Within transition-state theory on HSE06-D3(BJ)//r²SCAN+rVV10, the reaction N2H4(g) → N2H3* + H* (dissociative adsorption; N2H3 goes to the Al atom and H to the N atom) at two bonded surface atoms (bare Al and bare N) on clean AlN(10-10) surface (surface cell area 1.23 nm²) (remark: r2SCAN+rVV10 missed its lab check on barriers) is found to have a log10 k (s⁻¹) for barrier crossing from the adsorbed state, 1100 °C of 11.6, a log10 k (s⁻¹) for barrier crossing from the adsorbed state, 1350 °C of 11.9 and a log10 k (s⁻¹) for barrier crossing from the adsorbed state, 1600 °C of 12.1.